First-principles data

WGe₂, (101)-oriented film, roughly 12 Å in thickness, outermost Ge sites occupied by As / hybrid DFT (HSE06) / D(E) averaged from about 0.2 eV below to about 0.2 eV above E_F: 0.222 states/eV per atom
MgTiAu₄, (010)-oriented film, film thickness ca. 9 Å, Miller indices {001} in the underlying tetragonal lattice, Hg substitution at the outermost Au positions / vdW-DF-cx / D(E) averaged from about 0.2 eV below to about 0.2 eV above E_F: 0.803 states/eV per atom
BaScAs (P4/nmm), (101) surface, 7.9 Å film / DFT (r2SCAN) / D(E) averaged from about 0.2 eV below to about 0.2 eV above E_F: 1.125 states/eV per atom
monoclinic NbTi₂Te₆ (C2/m, no. 12) / DFT (LDA) / D(E) averaged from about 0.2 eV below to about 0.2 eV above E_F: 0.627 states/eV per atom
monoclinic Zr₂Ta₂WC₅ (C2/m, no. 12) / vdW-DF3-opt2 / D(E) averaged from about 0.2 eV below to about 0.2 eV above E_F: 0.345 states/eV per atom
orthorhombic GeSiCSn(100) slab (Pmm2, no. 25), 9.0-Å-thick slab / DFT-PBEsol / D(E) averaged from about 0.2 eV below to about 0.2 eV above E_F: 0.195 states/eV per atom
Sc2ZrPd (P4/mmm), (110) surface, 4.6 Å film / hybrid DFT (HSE06) / D(E) averaged from about 0.2 eV below to about 0.2 eV above E_F: 0.950 states/eV per atom
tetragonal Ti₄IrCo(101) slab (P4/mmm, no. 123), 11.5-Å-thick slab / GAM / D(E) averaged from about 0.2 eV below to about 0.2 eV above E_F: 0.979 states/eV per atom / spin polarisation of the electronic states near the Fermi level: 1.03 % / maximum site-projected spin moment: 0.129 μB
tetragonal WRh₂Cu(100) slab (I4/mmm, no. 139), 7.7-Å-thick slab / DFT-PBEsol / D(E) averaged from about 0.2 eV below to about 0.2 eV above E_F: 1.034 states/eV per atom
trigonal Fe₇Co₂(0001) slab (P3̄m1, no. 164), 21.8-Å-thick slab / r2SCAN+rVV10 / D(E) averaged from about 0.2 eV below to about 0.2 eV above E_F: 0.461 states/eV per atom / spin polarisation of the electronic states near the Fermi level: -38.26 % / maximum site-projected spin moment: 3.068 μB
rhombohedral Sr₃Ni₃Ga₄(112̄0) slab (R3m, no. 160), 5.1-Å-thick slab / r2SCAN+rVV10 / D(E) averaged from about 0.2 eV below to about 0.2 eV above E_F: 0.879 states/eV per atom
cubic MgNbCo₂(110) slab (Fm3̄m, no. 225), 10.6-Å-thick slab / DFT (LDA) / D(E) averaged from about 0.2 eV below to about 0.2 eV above E_F: 0.857 states/eV per atom / maximum site-projected spin moment: 0.000 μB
tetragonal MoRu₂Al (P4/mmm, no. 123) / vdW-DF3-opt1 / D(E) averaged from about 0.2 eV below to about 0.2 eV above E_F: 0.590 states/eV per atom / ⟨v_F⟩: 4.875 10⁵ m/s
orthorhombic CoGe (Pnma, no. 62) / DFT-PBEsol / D(E) averaged from about 0.2 eV below to about 0.2 eV above E_F: 0.797 states/eV per atom
orthorhombic Zr₂Ta₂MoC₅(010) slab (Imm2, no. 44), 4.5-Å-thick slab / vdW-DF3-opt1 (remark: doubtful) / D(E) averaged from about 0.2 eV below to about 0.2 eV above E_F: 0.376 states/eV per atom
SrMg2Pt (Cmcm), (001) surface, 4.1 Å film / v2-sregTM / D(E) averaged from about 0.2 eV below to about 0.2 eV above E_F: 0.469 states/eV per atom
monoclinic SrCu₂In₅ (C2/m, no. 12) / DFT (LDA) / D(E) averaged from about 0.2 eV below to about 0.2 eV above E_F: 0.292 states/eV per atom
tetragonal Y₂ScCu₃ (P4/mmm, no. 123) / DFT-PBEsol / D(E) averaged from about 0.2 eV below to about 0.2 eV above E_F: 0.621 states/eV per atom
monoclinic RuRh₂Pt₆ (C2/m, no. 12) / HSE03 / D(E) averaged from about 0.2 eV below to about 0.2 eV above E_F: 1.145 states/eV per atom
trigonal Cu₂SnBi(101̄0) slab (P3̄m1, no. 164), 3.7-Å-thick slab / DFT-PBEsol / D(E) averaged from about 0.2 eV below to about 0.2 eV above E_F: 0.475 states/eV per atom
La2PtPd2 (Immm) / DFT-PBEsol / D(E) averaged from about 0.2 eV below to about 0.2 eV above E_F: 0.560 states/eV per atom / VRH shear modulus G: 25.58 GPa / VRH Young's modulus: 70.58 GPa / Poisson's ratio ν_H in the Hill approximation: 0.380 / aggregate compressional wave velocity V_P: 3.577 km s⁻¹ / S-wave velocity of the polycrystalline material: 1.575 km s⁻¹
tetragonal Rh₈Al(110) slab (I4/mmm, no. 139), 22.7-Å-thick slab / DFT (r2SCAN) / D(E) averaged from about 0.2 eV below to about 0.2 eV above E_F: 1.427 states/eV per atom
monoclinic PtCuZn₃(001) slab (C2/c, no. 15), 6.5-Å-thick slab / DFT (r2SCAN) / D(E) averaged from about 0.2 eV below to about 0.2 eV above E_F: 0.314 states/eV per atom
Sc3NiZn2 (Cmmm), (010) surface, 13.7 Å film / DFT-PBEsol (remark: doubtful) / D(E) averaged from about 0.2 eV below to about 0.2 eV above E_F: 0.789 states/eV per atom
HfSi₂, (0001)-oriented film, roughly 11 Å in thickness, outermost Hf sites occupied by Zr / DFT-PBEsol (remark: doubtful) / D(E) averaged from about 0.2 eV below to about 0.2 eV above E_F: 0.373 states/eV per atom
orthorhombic Zr₃GaN(110) slab (Cmcm, no. 63), 9.7-Å-thick slab / hybrid DFT (HSE06) / D(E) averaged from about 0.2 eV below to about 0.2 eV above E_F: 0.565 states/eV per atom
tetragonal Rh₂Zn (I4/mmm, no. 139) / DFT-PBEsol / D(E) averaged from about 0.2 eV below to about 0.2 eV above E_F: 1.242 states/eV per atom / ⟨v_F⟩: 2.909 10⁵ m/s
cubic MgScRhZn(110) slab (F4̄3m, no. 216), 4.5-Å-thick slab / BEEF-vdW / D(E) averaged from about 0.2 eV below to about 0.2 eV above E_F: 0.991 states/eV per atom
Ti4CoAl3 (Cm), (010) surface, 7.5 Å film / hybrid DFT (HSE06) / D(E) averaged from about 0.2 eV below to about 0.2 eV above E_F: 0.657 states/eV per atom
IrRhCoNi (R3m) / HISS / D(E) averaged from about 0.2 eV below to about 0.2 eV above E_F: 0.391 states/eV per atom / spin polarisation of the electronic states near the Fermi level: -22.37 % / maximum site-projected spin moment: 2.294 μB
tetragonal Nb₅VW₄ (P4/mmm, no. 123) / HSE12 / D(E) averaged from about 0.2 eV below to about 0.2 eV above E_F: 0.718 states/eV per atom
V3Ru4Ni (I4/mmm), (100) surface, 6.3 Å film / hybrid DFT (HSE06) / D(E) averaged from about 0.2 eV below to about 0.2 eV above E_F: 0.759 states/eV per atom